V2AgPd5 (space group I4/mmm) by LDA (remark: not the ground state; doubtful: it includes the strain energy of another functional's geometry) => formation energy -0.09 eV atom⁻¹
LaGa6Si (space group P4/mmm) by r2SCAN => formation energy -0.27 eV atom⁻¹